Calculated properties

With PBEsol, we obtain for an ultrathin sheet of HfSnSe2Te2 (biaxial in-plane strain ε = +1%) (remark: doubtful) a work function φ of 5.41 eV.
With WC, we obtain for an ultrathin sheet of carbon (C) (remark: doubtful) a work function φ of 4.29 eV.
With PBE, we obtain for a sheet of Ti2SSe3 a work function φ of 5.39 eV.
With PBE, we obtain for an ultrathin sheet of TaSnSe4 a work function φ of 5.70 eV.
Calculations on an ultrathin sheet of Nb2ReS6 with rSCAN yield a work function φ of 5.94 eV.
Calculations on a sheet of TaSe2 with PBEsol yield a work function φ of 5.44 eV.
Calculations on an ultrathin sheet of TaWS3Se with RPBE (remark: doubtful) yield a work function φ of 5.47 eV.
With r2SCAN, we obtain for an ultrathin sheet of ZrPtSe3Te (remark: doubtful) a work function φ of 4.59 eV.